Formula	Space group	Method	Volume [A^3/atom]
monoclinic Cu3AuAg2Zn8 intermetallic	Pm	r²SCAN	15.0